Pd5In (Cmmm), +1.2% shear strain between [010] and [100] / vdW-DF-cx / density of states within about 0.2 eV of the Fermi level 0.900 states/eV per atom
CaMnAsH (#129), under 15 GPa pressure / r2SCAN / density of states within about 0.2 eV of the Fermi level 0.317 states/eV per atom / spin polarisation near the Fermi level -12.66 % / largest spin moment on one atom 2.052 μB
Ti5Pb4 (#139) / PBEsol / density of states within about 0.2 eV of the Fermi level 0.932 states/eV per atom / spin polarisation near the Fermi level -6.89 % / largest spin moment on one atom 0.425 μB
Ge7C (#25), +1% biaxial strain parallel to (010) / r2SCAN / density of states within about 0.2 eV of the Fermi level 0.052 states/eV per atom / energy relative to the unstrained cell 2.175 meV/atom / mean in-plane stress, positive in tension 1.847 GPa
Zr6ZnBi2 (#189) / r2SCAN / density of states within about 0.2 eV of the Fermi level 0.506 states/eV per atom
Sr2FePtO6 (#148) / r2SCAN / density of states within about 0.2 eV of the Fermi level 0.368 states/eV per atom / spin polarisation near the Fermi level -59.22 % / largest spin moment on one atom 3.979 μB
Sc4Pt2PdNi (R-3m), at 12 GPa / r2SCAN / density of states within about 0.2 eV of the Fermi level 0.586 states/eV per atom
NbSn2S4Se2 (#156) / vdW-DF2 / density of states within about 0.2 eV of the Fermi level 0.387 states/eV per atom
Pd5Li2Sb (I4/mmm) / PBEsol / density of states within about 0.2 eV of the Fermi level 0.418 states/eV per atom / shear modulus (Hill average) 37.46 GPa / Young's modulus (Hill average) 101.6 GPa / elastic constant C11 175.4 GPa / elastic constant C12 61.65 GPa / elastic constant C13 113.2 GPa
NbAlMo6 (#123), +1.5% biaxial strain parallel to (001) / r2SCAN / density of states within about 0.2 eV of the Fermi level 0.870 states/eV per atom / energy relative to the unstrained cell 7.694 meV/atom / mean in-plane stress, positive in tension 5.192 GPa
MnCoFe2 (P4/mmm) / PBEsol / density of states within about 0.2 eV of the Fermi level 1.140 states/eV per atom / mean Fermi velocity 2.093 10⁵ m/s / spin polarisation near the Fermi level 6.05 % / largest spin moment on one atom 2.278 μB / magnetocrystalline anisotropy (positive for an easy axis) 0.008 meV/atom / magnetocrystalline anisotropy per volume (positive for an easy axis) 0.126 MJ/m³
Rh2Pd (#164) / vdW-DF2 / density of states within about 0.2 eV of the Fermi level 1.659 states/eV per atom / mean Fermi velocity 3.475 10⁵ m/s
Nb2CoCu (I4/mmm), +1.5% uniaxial strain along [110] / r2SCAN+rVV10 / density of states within about 0.2 eV of the Fermi level 0.875 states/eV per atom / energy relative to the unstrained cell 2.488 meV/atom / uniaxial stress, positive in tension 3.648 GPa
PtPd3 (#65) / WC / density of states within about 0.2 eV of the Fermi level 1.973 states/eV per atom / mean Fermi velocity 2.741 10⁵ m/s
Hf2Ru2SiGe3 (Amm2) / LDA / density of states within about 0.2 eV of the Fermi level 0.293 states/eV per atom
Zr5Mo2 (I4/mmm), on the lattice of Nb5Mo2 / r2SCAN+rVV10 / density of states within about 0.2 eV of the Fermi level 1.273 states/eV per atom